Calculated properties

We ran PBEsol on intermetallic YPt4 (space group Imma) and found that its rigidity modulus is 60 GPa and its Young's modulus E is 164 GPa.
When cadmium beryllium telluride (CdBeTe2) (space group P-4m2) is calculated with r2SCAN+rVV10, the rigidity modulus is 22 GPa and the Young's modulus E is 59 GPa.
We ran r²SCAN on lanthanum platinum silicide (La2PtSi2) (space group C2/m) and found that its rigidity modulus is 41 GPa and its Young's modulus E is 104 GPa.
We ran r²SCAN on Nb2CS MAX phase and found that its rigidity modulus is 98 GPa and its Young's modulus E is 252 GPa.
When intermetallic ScTi (space group Pbcm) is calculated with r²SCAN, the rigidity modulus is 42 GPa and the Young's modulus E is 104 GPa.
When SiSeS (space group P21/c) is calculated with r2SCAN+D4, the rigidity modulus is 11 GPa and the Young's modulus E is 27 GPa.
When CaCd2ZnSe4 (space group I-4) is calculated with r2SCAN+rVV10, the rigidity modulus is 11 GPa and the Young's modulus E is 31 GPa.
We ran r2SCAN+rVV10 on yttrium copper scandium telluride (YCu2ScTe4) (space group P2/m) and found that its rigidity modulus is 26 GPa and its Young's modulus E is 66 GPa.
When majindeite (Mo3Mg2O8) is calculated with r2SCAN+U, the rigidity modulus is 84 GPa and the Young's modulus E is 219 GPa.
We ran r²SCAN on hafnium niobium carbide (Hf2Nb2C3) (space group R-3m) and found that its rigidity modulus is 152 GPa and its Young's modulus E is 376 GPa.
We ran r²SCAN on Ba3Lu2O6 (space group P42/ncm) and found that its rigidity modulus is 41 GPa and its Young's modulus E is 109 GPa.
When lutetium cobalt germanide (Lu2CoGe6) (space group Amm2) is calculated with r²SCAN, the rigidity modulus is 58 GPa and the Young's modulus E is 143 GPa.
We ran r²SCAN on intermetallic ScZrPb (space group P4/nmm) and found that its rigidity modulus is 35 GPa and its Young's modulus E is 92 GPa.
We ran r2SCAN+U on SrMnO2Br (space group Cmcm) and found that its rigidity modulus is 26 GPa and its Young's modulus E is 66 GPa.
We ran r2SCAN+U on MnTi2O10P2 (space group P21/c) and found that its rigidity modulus is 56 GPa and its Young's modulus E is 142 GPa.
We ran r²SCAN on copper scandium sulfide (CuSc5S8) (space group F-43m) and found that its rigidity modulus is 28 GPa and its Young's modulus E is 75 GPa.
When Al2Si2O7 (space group C2/c) is calculated with r2SCAN+U, the rigidity modulus is 88 GPa and the Young's modulus E is 220 GPa.
We ran r²SCAN on Sc5SiTe4 (space group I4/m) and found that its rigidity modulus is 38 GPa and its Young's modulus E is 96 GPa.
We ran r²SCAN on vanadium hemicarbide (V2C) (space group P-3m1) and found that its rigidity modulus is 98 GPa and its Young's modulus E is 258 GPa.
We ran r²SCAN on GeAsN3 (space group P21) and found that its rigidity modulus is 71 GPa and its Young's modulus E is 172 GPa.
We ran r2SCAN+rVV10 on CdSnSbP (space group Cc) and found that its rigidity modulus is 25 GPa and its Young's modulus E is 65 GPa.
We ran r2SCAN+rVV10 on orthorhombic SrSnO3 (space group Pnma) and found that its rigidity modulus is 86 GPa and its Young's modulus E is 221 GPa.
When barium yttrium selenide (BaY2Se4) (space group Pnma) is calculated with r²SCAN, the rigidity modulus is 29 GPa and the Young's modulus E is 74 GPa.
When potassium samarium oxide (KSmO2) (space group R-3m) is calculated with r²SCAN, the rigidity modulus is 49 GPa and the Young's modulus E is 123 GPa.
We ran r²SCAN on Bi3AsTe6 (space group R3m) and found that its rigidity modulus is 14 GPa and its Young's modulus E is 34 GPa.
When manganese bromide (MnBr4) (space group C2/c) is calculated with r2SCAN+U+rVV10, the rigidity modulus is 6 GPa and the Young's modulus E is 17 GPa.
We ran r2SCAN+rVV10 on calcium bismuth oxide (Ca10Bi4O3) (space group I4/mmm) and found that its rigidity modulus is 27 GPa and its Young's modulus E is 69 GPa.
We ran r²SCAN on tantalum monoarsenide (TaAs) (space group I41md) and found that its rigidity modulus is 104 GPa and its Young's modulus E is 264 GPa.
We ran PBEsol on CoSc2GeSi (space group C2/m) and found that its rigidity modulus is 80 GPa and its Young's modulus E is 197 GPa.
When TaPd (space group P4/nmm) is calculated with r²SCAN, the rigidity modulus is 78 GPa and the Young's modulus E is 209 GPa.
When hafnium zinc nitride (Hf2ZnN) (space group Cmcm) is calculated with r²SCAN, the rigidity modulus is 108 GPa and the Young's modulus E is 265 GPa.
When wurtz-stannite CdLi2GeO4 is calculated with r2SCAN+rVV10, the rigidity modulus is 37 GPa and the Young's modulus E is 97 GPa.